orthorhombic C3Cr4N(112) surface (No. 25), without spin polarization | r²SCAN | surface energy 3.49 J m-2